Calculated properties

With PBEsol on HSE06 geometries, we obtain for the Si-Ta pair (Si_Hf–Ta_Hf) in ferroelectric orthorhombic hafnia (charge -2, spin 1/2, about C1 symmetry, nucleus: Si with 3 O at 1.75 to 1.83 Å, part of the defect, 3.6 Å from the atom with the most spin) (remark: the electron may be partly the host's own; the isotropic part lacks core polarization) an isotropic ²⁹Si hyperfine coupling a of 1.40 MHz and an axial ²⁹Si hyperfine coupling b (A∥ = a + 2b) of -0.50 MHz. With DFT (PBEsol), we obtain for hcp-Ru STGB (10-12)[1-210] with Ge solute (Γ = 1/0.69 atoms/nm²) (remark: only its sign in r2SCAN was checked against measurements) a Rice-Wang change in the work of separation per solute atom (negative if embrittling) (solute left where the cleavage finds it) of -0.57 eV. With LAK ΔSCF on r2SCAN geometries, we obtain for an N atom (bonded to 6 Ti at 1.97 to 2.46 Å; 2.1 Å from the defect's centre; 4.0 Å into the electrode from the electrode's other outer plane) at interstitial O (3.2 Å into the electrode from the electrode's outer plane) in a stack of TiN(001)/amorphous HfO2/TiN(001) (remark: atoms' shifts narrowly missed their lab check; one small model of the interface; the stack has a lower, rebuilt form) a core-level N 1s binding-energy shift (relative to the same atom without the defect) of -0.83 eV. Calculations on sphalerite-structure AlN:(Ca,Ge) with 16.7 at.% Ca and 16.7 at.% Ge relative to all cations (fully relaxed, single Al32Ca8Ge8N48 SQS) with r2SCAN+rVV10 (remark: not checked against measurements) yield an energy relative to the wurtzite phase of 53.5 meV per formula unit. Calculations on a free-standing Hf0.5Zr0.5O2 slab (parent phase: antipolar orthorhombic Pbca, orientation: (001), cation layers: 6) (indices based on a 10.0 × 5.2 × 5.1 Å unit cell, layered Hf/Zr ordering, 2 adsorbed HF per face, 53 Å² surface cell) with LDA on r2SCAN+rVV10 geometries (remark: not checked against measurements; sensitive to the arrangement of H) yield a magnitude of the difference between its faces' vacuum levels of 0.00 eV. With CCSD(T)//PBE0-D3(BJ), we obtain for the gas-phase reaction PtF5 → PtF4 + F (remark: not checked against measurements; spin-orbit coupling is treated only roughly; the program warned about an electronic state) a bond dissociation enthalpy at 298 K of 126.9 kJ/mol. Calculations on an Ag-for-Ga substitution (Ag_Ga) in zinc-blende gallium arsenide (charge -1, spin 1/2, about C1 symmetry, nucleus: As with 4 Ga at 2.46 to 2.47 Å, 3.96 Å from the atom with the most spin) with hybrid DFT (HSE06) (remark: sensitive to the k-mesh; the isotropic part lacks core polarization; in a test radical the isotropic part was over 25% off the all-electron value) yield a principal ⁷⁵As hyperfine value (smallest in size) of 7.32 MHz, a principal ⁷⁵As hyperfine value (middle in size) of 8.23 MHz and a principal ⁷⁵As hyperfine value (largest in size) of 59.5 MHz. With optB88-vdW//rev-vdW-DF2, we obtain for the elementary step CH2N(CH)CH2CH2N* → CHN(CH)CH2CH2N* + H* at the Co/Si-terminated (110) surface of CoSi2 (remark: the same calculation in rev-vdW-DF2 missed its lab check) an activation barrier from the adsorbed reactant of 0.62 eV. Calculations on Rh randomly substituted for Ni in nickel monoaluminide (Pm-3m) (11.8 defects per 100 lattice sites, i.e. 24% of the Ni sublattice) with DFT (PBEsol) yield a density of states at the Fermi level of 0.46 states/(eV atom). Calculations on a Be-for-C substitution (Be_C) in 3C-silicon carbide (F-43m) (charge state +4, Be relaxed off-center, resembling an interstitial–vacancy pair) with PBEsol (partly with r2SCAN force constants) + T-matrix (remark: not checked against measurements; the defect's scattering is probably a little low; a charged defect's resonance can depend on the cell's size; from a small supercell, whose images affect the defect strongly) yield a lowest resonant phonon-scattering frequency (sharp or broad, from the scattering phase shifts) of 5.8 THz. Calculations on an O atom (bonded to 3 In at 2.06 to 2.14 Å) in amorphous oxide of In and Zn in the atomic ratio 2:1 (melt-quench model no. 8, without defects) with r2SCAN with semicore states (remark: such values missed their lab check; a learned potential made the glass) yield a quadrupole coupling C_Q of ¹⁷O of 4.92 MHz. With r2SCAN on HSE06 geometries, we obtain for Ge on Al's site next to Hf on Al's site in alpha-Al2O3 (R-3c) (charge +1, spin 1/2, about C3 symmetry, nucleus: Al with 6 O at 1.83 to 1.98 Å, 3.4 Å from the atom with the most spin, mean of 3 alike) (remark: this charge is never the stable one; the isotropic part lacks core polarization) an isotropic ²⁷Al hyperfine coupling a of 4.98 MHz and an axial ²⁷Al hyperfine coupling b (A∥ = a + 2b) of 0.69 MHz.